Simulation summary

hydroxylated monoclinic HfO2(001) surface (7.6 bridging OH/nm²), surface Hf atom (bonded to 6 O, and to N of the adsorbate; 0.9 Å below the adsorbate-free surface's top heavy atom) beside the adsorbed product of the step O-H* + O-Hf(C5H5)(NMe2)2* → (O)2Hf(C5H5)(NMe2)* + HNMe2 (earlier: HfCp(NMe2)3 binds at O-H and loses NMe2 as HNMe2), surface concentration Γ = 0.95 nm⁻² by r²SCAN+rVV10 (remark: the product may have lower forms) => distance from Hf to its nearest bonded O neighbour 2.00 Å, longest Hf-O bond distance 2.41 Å, Hf–N(ads) bond length 2.37 Å